DFT results

Cu2MoO5 (I41/a, No. 88)
functional: r2SCAN+U
largest altermagnetic band splitting: 0.48 eV
average AM spin splitting: 0.133 eV
E(lowest non-altermagnetic order) − E(lowest altermagnetic order): 2.7 meV per magnetic atom